Formula  Space group  Method  Formation energy [eV per atom]
KTlPb2Br6  R3  r2SCAN+rVV10  -1.2
YSc2Te  Cmcm  r2SCAN+rVV10  -0.8
La6Ge3I5  C2/m  r2SCAN+rVV10  -1.4
Fr2BaP2O6  R-3m  DFT (r2SCAN)  -2.6
La2NiSi3  Fmmm  DFT (r2SCAN)  -0.9
K6MgS4  P63mc  r2SCAN+rVV10  -1.4
BiGaSnO5  C2/c  DFT (r2SCAN)  -1.7
Ba5ZnIn4  P4/mmm  DFT (r2SCAN)  -0.4
HfZnGaAl  Pmmm  DFT (r2SCAN)  -0.4
Cs2Ca2Si3O9  Pc  DFT (r2SCAN)  -3.0
YZrRh2  P4/mmm  DFT (r2SCAN)  -0.9
CaPt2Zn3  Cmcm  DFT (r2SCAN)  -0.7
Ba2Ag3InGa4  P-4m2  DFT (r2SCAN)  -0.4
Nb4H3S8  P-6m2  r2SCAN+rVV10  -1.0
YCo2Al8  Pbam  DFT (r2SCAN)  -0.4
LiLa2PtO6  P21/c  DFT (r2SCAN)  -2.5
Y3In3TiSe8  R-3m  r2SCAN+rVV10  -1.4
Na3TcO4  P2/c  DFT (r2SCAN)  -1.8
La2AgGa3  P3m1  DFT (r2SCAN)  -0.6
CsPaAs2  R-3m  r2SCAN+rVV10  -1.0
Ti4V2In3N3  C2/c  DFT (r2SCAN)  -1.0
TiFe3Co4  Pmmm  DFT (r2SCAN)  -0.2
CaFe2Si2  I4/mmm  DFT (r2SCAN)  -0.4
Ag5Ga2Al2  C2/m  DFT (r2SCAN)  0.0